Computed values

amorphous HfO₂ with 6.7 OH/nm², reaction [C7H7N]H* + Hf(NMe2)4 → [C7H7N]Hf(NMe2)3* + HNMe2 (Hf(NMe2)4 = tetrakis(dimethylamido)hafnium) at a full inhibitor layer of p-toluidine (bound by toluidine + OH* → C7H8N* + H2O; 4.2 per nm²), less one molecule per cell,, 1.19 nm² cell
functional: ωB97M-V//r²SCAN+rVV10
remark: not checked against measurements; an unconfirmed saddle; one patch of a glass that a learned potential made; other bonds change too
transition-state energy (relative to the separated reactants): 0.94 eV
activation barrier (from the adsorbed state): 2.06 eV

bare TiN(100), reaction Co(CO)3(NO) → O* + C3CoNO3*, 1.16 nm² cell, gas at 10 Pa
functional: transition-state theory on rev-vdW-DF2//r²SCAN+rVV10
remark: this method missed its lab check on sticking probabilities; its electronic state is in doubt; other bonds change too
log10 of the reverse rate constant in s⁻¹ (250 °C): 0.4
log10 of the reaction probability per collision (250 °C): 0.0

bare W(110) surface, reaction HfCl4 → HfCl3* + Cl* at a full inhibitor layer of 1-octanethiol (bound by OctSH → C8H17S* + ½ H2; 6.1 per nm²), 1.48 nm² cell
functional: rev-vdW-DF2//r²SCAN+rVV10
remark: not checked against measurements; a higher saddle may lie on the way; an unconfirmed saddle
transition-state energy (relative to the separated reactants): 3.09 eV
activation barrier (from the adsorbed state): 3.35 eV
shift of the transition-state energy by the inhibitor (inhibited less uninhibited surface, each at its best site): 5.71 eV

bare Cu(110), reaction MoO2Cl2 → MoO2Cl* + Cl*, 1.08 nm² cell, gas at 10 Pa
functional: transition-state theory on optB88-vdW//r²SCAN+rVV10
remark: r2SCAN+rVV10 missed its lab check on sticking probabilities; an upper limit; no saddle was found
log10 of the reaction probability per collision (250 °C): 0.0

methylated a-SiO₂ (SiOCH model) with 2.8 Si-CH₃ and 1.4 OH per nm², reaction O-[C3H9Si]* + Co(iPr-amd)2 → O-Co(iPr-amd)* + [C3H9Si]iPr-amd (Co(iPr-amd)2 = bis(N,N'-diisopropylacetamidinato)cobalt) at a full inhibitor layer of (dimethylamino)trimethylsilane (bound by SiMe3(NMe2) + H* → SiC3H9* + C2H7N; 0.7 per nm²), 1.45 nm² cell, gas at 10 Pa
functional: transition-state theory on optB88-vdW//r²SCAN+rVV10
remark: not checked against measurements; one patch of a glass that a learned potential made; the slab may have a lower form; with estimated vibrations
log10 of the net rate per site in s⁻¹, ignoring competing reactions (150 °C): -19.3
log10 of the net rate per site in s⁻¹, ignoring competing reactions (250 °C): -16.5
log10 of the net rate per site in s⁻¹, ignoring competing reactions (350 °C): -14.6

bare Ru(0001), bis(ethylcyclopentadienyl)ruthenium adsorbed on a full inhibitor layer of imidazole (bound by imidazole → C3H3N2* + ½ H2; 4.4 per nm²), less one molecule per cell,, 1.57 nm² cell
functional: transition-state theory on optB88-vdW//r²SCAN+rVV10
remark: not checked against measurements; with estimated vibrations
Arrhenius activation energy of molecular desorption (250 °C): 0.90 eV
log10 of the rate constant of molecular desorption in s⁻¹ (150 °C): 7.5
log10 of the rate constant of molecular desorption in s⁻¹ (250 °C): 9.5
log10 of the rate constant of molecular desorption in s⁻¹ (350 °C): 10.9

Si(110) slab with one H adsorbed on each Si atom of the top layer, reaction Si-H* + Ge2H6 → Si-GeH2(GeH3)* + H2, 1.25 nm² cell
functional: r²SCAN+rVV10
remark: this method missed its lab check on barriers; a lower path may exist
activation barrier (from the adsorbed state): 2.56 eV
transition-state energy (relative to the separated reactants): 2.32 eV

OH-covered wurtzite CoO(0001) (5.7 bridging OH/nm²) as a model for the native oxide on Co, reaction Ru(acac)2(CO)2 → Ru(acac)(CO)2* + acac* (Ru(acac)2(CO)2 = bis(acetylacetonato)dicarbonylruthenium), 1.40 nm² cell
functional: optB88-vdW//r²SCAN+rVV10
remark: r2SCAN+rVV10 missed its lab check on barriers; a lower path may exist; this method nearly closes the oxide's gap
transition-state energy (relative to the separated reactants): 0.11 eV

AlN(0001), with NH2 on three in four of the top Al atoms and NH3 on the rest, carrying the product of N-H* + Ru(acac)3 → N-Ru(acac)2* + Hacac, reaction Ru(acac)2* + H2 → RuH(acac)* + Hacac, 1.00 nm² cell
functional: optB88-vdW//r²SCAN+rVV10
remark: not checked against measurements; the polar slab has an unscreened field; the precursor's own reaction is doubtful
reaction energy (from the separated reactants to the separated products): 0.73 eV